Computed values

Within TASK, S on C's site with added H near the interface of SiO2 on 4H-SiC(11-20) (2.2 Å into the 4H-SiC from interface 1) (remark: one site in one model; one charge is only metastable; includes a wider rearrangement of the stack; the same calculation in HSE06 missed its lab check) is found to have a thermodynamic charge-state transition energy (+2/+1) measured from the valence band top of 4H-SiC of -0.23 eV.